Simulation summary

monoclinic BaLuAl4Ge4 in P2/m, No. 10 by WC -> density of states within about 0.2 eV of the Fermi level 0.230 states/eV per atom
mercury tin selenide (HgSnSe<sub>3</sub>) in P3m1, No. 156, +1.2% strain applied along the [11-20] axis by DFT-LDA -> density of states within about 0.2 eV of the Fermi level 0.561 states/eV per atom, energy relative to the unstrained cell 0.661 meV/atom, uniaxial stress, positive in tension 0.678 GPa
Cd3SeTe2 in P-3m1 by revTPSS -> density of states within about 0.2 eV of the Fermi level 0.287 states/eV per atom
Zr<sub>2</sub>InC MAX phase by rSCAN (remark: doubtful: the average over energy may be far from the value at the Fermi level itself, and can even change the other way) -> density of states within about 0.2 eV of the Fermi level 0.267 states/eV per atom
rutile NbO<sub>2</sub> in P4<sub>2</sub>/mnm, No. 136, under 4 GPa pressure by revPBE -> density of states within about 0.2 eV of the Fermi level 0.514 states/eV per atom
cubic perovskite BaMoO<sub>3</sub> in Pm-3m, No. 221 by r²SCAN+rVV10 -> density of states within about 0.2 eV of the Fermi level 0.374 states/eV per atom
PbSrGe<sub>2</sub>O<sub>6</sub> in P4/mmm, No. 123, using the BaSrGe<sub>2</sub>O<sub>6</sub> cell parameters by PBE+D3(BJ) (remark: doubtful) -> density of states within about 0.2 eV of the Fermi level 0.057 states/eV per atom
hafnium tungsten antimonide (Hf<sub>3</sub>W<sub>3</sub>Sb<sub>2</sub>) in R32, No. 155, using the Ti<sub>3</sub>W<sub>3</sub>Sb<sub>2</sub> cell parameters by DFT-LDA -> density of states within about 0.2 eV of the Fermi level 0.391 states/eV per atom
Nb-W-Mo compound NbW<sub>2</sub>Mo in Pmmm, No. 47, +1.12% shear, axes [100] and [001] by DFT (PBE) -> density of states within about 0.2 eV of the Fermi level 0.413 states/eV per atom, mean Fermi velocity 7.711 10⁵ m/s
C40 VSi<sub>2</sub> in P6<sub>2</sub>22, No. 180 by DFT (PBEsol) -> density of states within about 0.2 eV of the Fermi level 0.581 states/eV per atom
tantalum molybdenum selenide (TaMoSe<sub>4</sub>) in P-6m2, No. 187, biaxial ε<sub>∥</sub> = -1.5%, (0001) plane by LDA+SOC -> density of states within about 0.2 eV of the Fermi level 0.412 states/eV per atom
CuZr in Cmcm, +3% biaxial strain in the (100) plane, other dimensions held by MS2 -> density of states within about 0.2 eV of the Fermi level 1.004 states/eV per atom, mean Fermi velocity 2.340 10⁵ m/s
chromium rhenium silicide (Cr<sub>3</sub>ReSi<sub>4</sub>) in R3, No. 146 by DFT (PBE) -> density of states within about 0.2 eV of the Fermi level 0.894 states/eV per atom, spin polarisation near the Fermi level 14.91 %
Ni2Ge in P63/mmc, at 15 GPa by r2SCAN meta-GGA -> density of states within about 0.2 eV of the Fermi level 0.539 states/eV per atom
monoclinic Cr<sub>3</sub>Se<sub>4</sub> in C2/m, No. 12, +1% strain applied along the [010] axis by DFT (PBE) -> density of states within about 0.2 eV of the Fermi level 0.328 states/eV per atom, spin polarisation near the Fermi level 82.76 %, largest spin moment on one atom 3.380 μB, energy relative to the unstrained cell 0.531 meV/atom, uniaxial stress, positive in tension 0.893 GPa; vs measured: unstrained Cr3Se4 (C2/m): ordered moment = 3 μB (for Cr, 4.2 K, Cr II site)
NbC in P-6m2 by PBE+SOC -> density of states within about 0.2 eV of the Fermi level 0.830 states/eV per atom, mean Fermi velocity 3.568 10⁵ m/s